Simulation summary

According to r²SCAN, initial state alone, MoAlLi₆O₇F in F4̄3m (element: O) has a mean O 1s core-electron binding energy (CEBE) neglecting final-state effects of 527.94 eV and a range of initial-state O 1s binding energies across sites of 3.78 eV.